First-principles data

PET-OMat-S+D3(BJ) (machine-learned potential) run on delta-GaSe, neutral point defect v_Se (site 3 of 4), Ga-rich limit, 48-atom supercell finished: defect formation energy = 1.67 eV
LDA run on O₅RuW (space group #38), point defect F_O (next to 2 Ru and 1 W), x_F = 20% finished: density of states within about 0.4 eV of the Fermi level = 0.331 states/eV per atom
PBE run on Nb (space group Im-3m) finished: density of states within about 0.4 eV of the Fermi level = 1.391 states/eV per atom
PBEsol run on TiGeSi (space group F222), (110) surface, 6.3 Å film finished: density of states within about 0.2 eV of the Fermi level = 0.475 states/eV per atom
PBEsol run on (100) GePdPtSi surface (space group #31), 7.1 Å thick film finished: work function = 4.74 eV
PBEsol run on Al₂CoCu₃ (space group #166) finished: net moment = 0.15 μB/atom
PBEsol run on Al₂InN₄Sc (space group #6) finished: highest zone-centre vibration of the computed cell = 707.5 cm⁻¹
PBEsol run on CoNi₄Ru₃ (space group #10), point defect Cu_Ni (next to 4 Ni and 8 Ru), 1-in-16 replacement finished: density of states within about 0.4 eV of the Fermi level = 1.387 states/eV per atom, spin polarisation near the Fermi level = -17.56 %, net spin moment of the cell = 11.61 μB, largest spin moment on one atom = 1.762 μB
PBEsol run on HfO₈TiVW (space group #6) finished: density = 4.561 g/cm³, mean distance to the nearest neighbour = 1.873 Å, lattice constant a = 6.019 Å, lattice constant b = 3.878 Å, lattice constant c = 9.190 Å, β of the conventional cell = 90.02 °
PET-OMat-S+D3(BJ) (machine-learned potential) run on ordered Cd₀.₅Zn₀.₅Te (space group #156) finished: volume = 31.4 Å³/atom
revPBE run on Ge₃H, atomically thin sheet finished: ionization energy = 4.30 eV
revPBE run on Ag, film with its surfaces parallel to the (111) planes, thickness ≈ 12 Å, Au substituted for the outermost Ag finished: density of states within about 0.2 eV of the Fermi level = 0.288 states/eV per atom